DFT results

[r2SCAN+rVV10] amorphous SiO₂ with 4.1 OH per 100 Å² of surface, (1-ethyl-1,4-cyclohexadiene)(ethylbenzene)ruthenium adsorbed on a full inhibitor layer of trimethoxy(propyl)silane (bound by Si(nPr)(OMe)3 + H* → SiC5H13O2* + CH4O; 2.8 per nm²), less one molecule per cell,, in-plane cell area 1.45 nm² (remark: not checked against measurements; one patch of a glass that a learned potential made; the slab has a lower form): molecular ΔE_ads (negative for binding) = -1.03 eV
[rev-vdW-DF2//r2SCAN+rVV10] amorphous Si₃N₄ with surface densities of 4.3 NH₂ and 4.3 NH per nm², tricarbonyl(1,3-cyclohexadiene)ruthenium adsorbed on a full inhibitor layer of butanal (bound by butanal → C4H8O*; 0.9 per nm²), in-plane cell area 1.16 nm² (remark: not checked against measurements; one patch of a glass that a learned potential made; the slab has a lower form): molecular ΔE_ads (negative for binding) = -0.70 eV